Computed values

Within r²SCAN, CrP4 (C2/m) is found to have a bulk resistivity times mean free path along the axis where the product is largest of 91.5 ×10⁻¹⁶ Ω m².